DFT results

| crystal | space group | functional | mean atomic volume [A^3/atom] |
|---|---|---|---|
| hexagonal TiRh$_{6}$Si$_{4}$ | P$\bar{6}$m2 | DFT (r2SCAN) | 13.8 |